OFR2 run on In2Ga2BAs5 (I-4m2), P substitutional on As (PAs) (next to 4 Ga), 1 in 25 (remark: doubtful: it includes the strain energy of another functional's geometry) finished: substitution energy = -0.1 eV
r2SCAN+SOC run on Cu4InSb (F-43m), Pb substitutional on Sb (PbSb), 1 in 4 finished: substitution energy = 0.0 eV
DFT (r2SCAN) run on yttrium ruthenate pyrochlore, Sn substitutional on Y (SnY), 1 in 8 (remark: doubtful) finished: substitution energy = 6.0 eV
r2SCAN+rVV10 run on r-TiAl2, Nb substitutional on Al (NbAl) (next to 8 Al and 4 Ti), 1 in 16 finished: substitution energy = 0.8 eV
DFT-PBEsol run on GaAl2PSb2 (P1), Se substituting for Sb (site 2 of 4), 1 in 8 (remark: doubtful) finished: substitution energy = -0.6 eV
SevenNet-0 (machine-learned potential) run on SrCa2Cu9 (C2/m), Fe substitutional on Cu (FeCu) (site 2 of 3), 1 in 27 finished: substitution energy = 1.2 eV
DFT (r2SCAN) run on Ga7AlP4As4 (P3m1), Ge substituting for As (site 4 of 4), 1 in 12 finished: substitution energy = 1.5 eV
SOGGA11 run on MgAg2InF7 (Imma), Cd substituting for In, 1 in 4 (remark: doubtful: it includes the strain energy of another functional's geometry) finished: substitution energy = 2.6 eV